Computed values

According to DFT-PBEsol, TlRbS [P3m1] has a volume of 33 Å³ per atom.